Calculated properties

* trigonal LiGeBiTe₃ (P3m1), (11-20) face, film thickness 4.3 Å: DFT (r2SCAN) electron affinity 3.46 eV
* tetragonal K₂CdSnS₄ (I-42m), (001) face, film thickness 10.1 Å: r2SCAN+D3(BJ) electron affinity 5.58 eV